First-principles data

rev-vdW-DF2 run on elementary step *SiIOC(CH₃)(CHC(CH₃)(O)) → *acac + *SiI over IrSi(011) (Si-terminated, cell with b < a < c), acac: acetylacetonate (remark: a much lower path may exist) finished: O-Si distance in the transition state (breaking bond) = 2.24 Å, magnitude of the transition state's imaginary frequency (rigid slab) = 68 cm-1, net Bader charge on the adsorbate in the transition state = -0.21 e, zero-point correction to the forward barrier = -0.06 eV
rev-vdW-DF2 run on surface reaction SiH₃OC(CH₃)(CHC(CH₃)(O))(ads) → acac(ads) + SiH₃(ads) on CsCl-type RuSi(110) with Ru/Si termination, acac: acetylacetonate (remark: it probably has a faster way to split) finished: O-Si distance in the transition state (breaking bond) = 2.58 Å, magnitude of the transition state's imaginary frequency (rigid slab) = 71 cm-1, net Bader charge on the adsorbate in the transition state = -1.24 e, zero-point correction to the forward barrier = -0.06 eV